We ran HSE06 on r²SCAN geometries on a Ga atom (bonded to 4 O and 1 H; to 5 O without the defect; 1.92 Å from the defect) at an O vacancy holding one H (charge +1; as H on metal; the missing O was bonded to 4 Ga; nearest metals Ga at 1.8 Å, Ga at 2.1 Å, Ga at 2.2 Å, Ga at 2.3 Å and Ga at 3.4 Å) in amorphous Ga2O3 (a-Ga2O3) (remark: such values missed their lab check; a learned potential made the glass) and found that its nuclear quadrupole coupling constant C_Q of ⁷¹Ga is 15.3 MHz.